Computed values

We ran r²SCAN on Ta$_3$GaGe$_5$ [C2] and found that its theoretical density is 11.26 g/cm³, its signed distance to the hull of all other phases (positive above) is 4 meV atom⁻¹, its cohesive energy E$_c$ is 5.35 eV atom⁻¹ and its N(E$_F$) is 0.21 per eV per atom.

We ran r²SCAN on Pt$_8$Cu$_4$Pb [I4/mmm] and found that its theoretical density is 16.97 g/cm³, its cohesive energy E$_c$ is 4.94 eV atom⁻¹ and its N(E$_F$) is 1.036 per eV per atom.

When the (11$\bar{2}$0) surface of Ru$_3$GaGe$_2$ [P$\bar{3}$m1] is calculated with the study of adsorption in the RPA (on RPBE's orbitals and structures), the energy of on-top CO relative to the most favourable alternative site in the random-phase approximation is -0.51 eV.

We ran r²SCAN on FeRuGa$_6$ [Cmmm] and found that its ΔE$_f$ is -0.24 eV atom⁻¹.

We ran r²SCAN on V$_2$B$_3$ [Cmcm] (non-spin-polarized) and found that its ΔE$_f$ is -0.85 eV atom⁻¹. Experimentally, V2B3 (Cmcm) has a formation enthalpy of -345.18 kJ/mol, or -0.71551 eV/atom (298 K).

When Ac$_3$SbAsN [Pnma] is calculated with r²SCAN+rVV10, the shear modulus G is 27 GPa and the Young's modulus is 67 GPa.

When ZrZnAsN [Pmmn] is calculated with r²SCAN, the theoretical density is 5.76 g/cm³, the signed distance to the hull of all other phases (positive above) is 36 meV atom⁻¹ and the cohesive energy E$_c$ is 4.76 eV atom⁻¹.

We ran r²SCAN on Co$_2$ZrGe [Fm$\bar{3}$m] and found that its ΔE$_f$ is -0.42 eV atom⁻¹.

We ran r²SCAN+rVV10 on Sc$_3$SbTe$_3$ [Pm$\bar{3}$m] and found that its magnetic moment is 0.00 μ_B/atom.

We ran r²SCAN on Sr$_2$GeSi$_7$O$_{18}$ [P1] and found that its theoretical density is 3.13 g/cm³ and its cohesive energy E$_c$ is 6.17 eV atom⁻¹.

When HgCd$_4$ZnTe$_2$Se$_4$ [C2] is calculated with r²SCAN+rVV10, the bulk elastic modulus is 51 GPa.

We ran r²SCAN on a SmNi3Ge3(116) slab [I4/mmm, no. 139] (spin-paired calculation) and found that its work function Φ is 4.20 eV.

We ran r²SCAN on La$_4$PdCu$_2$Si$_3$HCl [R3m] and found that its theoretical density is 5.95 g/cm³, its signed distance to the hull of all other phases (positive above) is -13 meV atom⁻¹, its cohesive energy E$_c$ is 4.78 eV atom⁻¹ and its N(E$_F$) is 0.31 per eV per atom.

We ran r²SCAN on Ti$_2$Os$_3$Ge [P$\bar{3}$m1] and found that its magnetic moment is 0.00 μ_B/atom.

When Mg3Ag5 [Cmmm] is calculated with LDA, the V/N is 16.6 Å³/atom.

We ran r²SCAN on C1b MnCoSb and found that its shear modulus G is 61 GPa and its Young's modulus is 153 GPa.